Calculated properties

Formula; Symmetry; Case; Functional; Remark; Result
(100) TiCaF6 surface; C2/m, #12; film thickness 12.3 Å; HSE06; -; calculated direct band gap 6.846 eV
(100) Bi2Co2TaSc surface; Pmn2_1, #31; film thickness 6.4 Å; r2SCAN+rVV10; -; electron affinity 4.11 eV
Sc2PAs; R-3m; (11-20) surface, 9.4 Å film; HSE06; doubtful: it includes the strain energy of another functional's geometry; surface energy σ 1.61 J m⁻²
rhombohedral FeCuO2; -; zinc dopant on a copper site (ZnCu), 25% Zn doping; PBEsol+SOC; -; "density of electronic states g(E) within roughly 0.4 eV on either side of the Fermi level 0.680 states/eV per atom; total spin moment per cell 17.93 Bohr magnetons; highest spin moment of any atom 3.786 Bohr magnetons; highest atom-resolved orbital moment mL in absolute value 0.038 Bohr magnetons"
V2Nb4TaN7; P-6m2, #187; -; AM05; -; enthalpy of formation -1.22 eV atom⁻¹
Cr3W2ZrN6; P312, #149; -; PBEsol; -; "density of electronic states g(E) within roughly 0.4 eV on either side of the Fermi level 0.567 states/eV per atom; electron spin polarization in an energy window around EF 9.98 %; highest spin moment of any atom 1.134 Bohr magnetons"
(0001) hexagonal BiK3 surface; P6_3/mmc, #194; film thickness 21.7 Å; r²SCAN; -; electron affinity 1.88 eV
Mo5S3Se7; Cm, #8; -; PET-OMAD-S+D3(BJ) (machine-learned potential); -; lowest q = 0 optical phonon frequency ν_opt (minus sign if imaginary) 63.54 1/cm
Al4SeS3Cl4; P3m1, #156; -; PET-MAD-S 1.6+D3(BJ) (machine-learned potential); -; "G_VRH 15.58 GPa; VRH Young's modulus 39.69 GPa; C11 86.08 GPa; C12 28.66 GPa; C13 6.07 GPa; C33 38.58 GPa"
HfZnO3; R3c, #161; -; LDA; -; electron effective mass m* 0.39 m0
(110) HgBaKSb surface; F-43m, #216; film thickness 14.4 Å; r²SCAN; -; ionisation energy 3.09 eV
(100) NiRhLaP2 surface; P4/nmm, #129; film thickness 10.2 Å; r2SCAN+rVV10; -; density of electronic states g(E) within roughly 0.2 eV on either side of the Fermi level 0.423 states/eV per atom